Computed values

PET-MAD-S 1.6 (machine-learned potential) gives ZrAg (space group Pm-3m) an energy relative to the P4/nmm structure of 171.4 meV/atom.
non-SCC DFTB+LJ (tight binding) predicts that h-BN (biaxial ε_∥ = -2.25%, (0001) plane) has an electron effective mass of 0.53 electron masses.